the learned potential PET-OMATPES, at its own relaxed structure and not DFT's run on Co5K2O9 in P-3m1 finished: volume, as a learned potential alone relaxes it = 11.86 Å³ per atom, formation energy, as a learned potential alone relaxes it = -1.358 eV per atom, energy above rivals, as a learned potential alone relaxes it = 43 meV per atom